DFT results

When a gallium atom occupying a germanium lattice site (GaGe) in monoclinic Ag2CdGeSe3Te (Cm) (sublattice concentration 1/4) is calculated with OFR2, the theoretical highest occupied to lowest unoccupied eigenvalue gap is 0.000 eV.
When NbSn2PtTe4Se4 (P2/m) is calculated with HSE06+D3(BJ) (remark: doubtful: it includes the strain energy of another functional's geometry), the mixing energy relative to NbSn2PtTe8 and NbSn2PtSe8 in the P2/m structure is 8.045 meV/atom.